Calculated properties

[rVV10] HfZr₂NbTe₈ (No. 2), neutral tellurium-on-zirconium antisite, vs. pure elements, 24 atoms/cell: formation energy = 3.61 eV
[r2SCAN] Co₃TeO₆ (cobalt orthotellurate) (No. 146), aluminum atom occupying a cobalt lattice site (site 3 of 3), 1-in-12 replacement (remark: not the ground state): density of states within about 0.4 eV of the Fermi level = 0.141 states/eV per atom, spin polarisation near the Fermi level = -77.39 %, net spin moment of the cell = 32.28 μB, largest spin moment on one atom = 2.666 μB